DFT results

Ir₂EuSi₂ (I4/mmm, No. 139) by DFT (r2SCAN) (remark: the magnetic order is undecided) -> largest atomic moment 6.68 μB, magnetisation 0.00 T, size of the spin polarisation at Fermi level 0.0 %, lead of parallel spins over the best other order -2 meV per magnetic atom
Cs2FeO4 (P-3m1) by r2SCAN+rVV10 -> largest atomic moment 1.28 μB, magnetisation 0.00 T, lead of parallel spins over the best other order -1 meV per magnetic atom
AlGaMn (P4/mmm, No. 123) by DFT (r2SCAN) -> largest atomic moment 2.60 μB, magnetisation 0.00 T, size of the spin polarisation at Fermi level 0.0 %, lead of parallel spins over the best other order -31.1 meV per magnetic atom
Co₄Rb₃O₈ (P1, No. 1) by r2SCAN+U -> largest atomic moment 2.88 μB, magnetisation 0.05 T, lead of parallel spins over the best other order -338.2 meV per magnetic atom
MnRh₂Si (R-3m, No. 166) by DFT (r2SCAN) -> largest atomic moment 3.94 μB, magnetisation 0.00 T, size of the spin polarisation at Fermi level 0.0 %, lead of parallel spins over the best other order -73 meV per magnetic atom
cobalt chromate (CoCrO₄) (Cmcm, No. 63) by r2SCAN+U -> largest atomic moment 2.58 μB, magnetisation 0.00 T, lead of parallel spins over the best other order -6 meV per magnetic atom
MoFeCl₆ (Cc, No. 9) by r2SCAN+U+rVV10 (remark: the magnetic order is undecided) -> largest atomic moment 4.04 μB, magnetisation 0.12 T, lead of parallel spins over the best other order -41 meV per magnetic atom
Fe₂CaCl₆ (P-31m, No. 162) by DFT (r2SCAN) (remark: the magnetic order is undecided) -> largest atomic moment 3.54 μB, magnetisation 0.00 T, lead of parallel spins over the best other order -1 meV per magnetic atom
triclinic nickel metavanadate by r2SCAN+U -> largest atomic moment 1.67 μB, magnetisation 0.00 T, lead of parallel spins over the best other order -1 meV per magnetic atom
LiFe2O3 (C2/m) by r2SCAN+U -> largest atomic moment 3.87 μB, magnetisation 0.00 T, lead of parallel spins over the best other order -108 meV per magnetic atom
VTiSb (P6₃/mmc, No. 194) by DFT (r2SCAN) -> largest atomic moment 2.17 μB, magnetisation 0.33 T, size of the spin polarisation at Fermi level 14 %
cobalt hydroxide (Co(OH)₂) (C2/m, No. 12) by DFT (r2SCAN) -> largest atomic moment 2.59 μB, magnetisation 0.00 T, lead of parallel spins over the best other order -1 meV per magnetic atom
Ni2PdF6 (P42/mnm) by DFT (r2SCAN) -> largest atomic moment 1.69 μB, magnetisation 0.00 T, lead of parallel spins over the best other order -46 meV per magnetic atom
La₂I₃ (P-3m1, No. 164) by r2SCAN+rVV10 (remark: the magnetic order is undecided) -> largest atomic moment 0.14 μB, magnetisation 0.00 T, size of the spin polarisation at Fermi level 0.0 %, lead of parallel spins over the best other order -1.3 meV per magnetic atom
RhY₂Si₂ (C2/m, No. 12) by DFT (r2SCAN) -> largest atomic moment 0.17 μB, magnetisation 0.07 T, size of the spin polarisation at Fermi level 29 %
manganese(II) oxide (MnO) (P-1, No. 2) by DFT (r2SCAN) -> largest atomic moment 3.82 μB, lead of parallel spins over the best other order -188 meV per magnetic atom [measured: MnO (Fm-3m): ordered moment = 4.79 μB (for Mn)]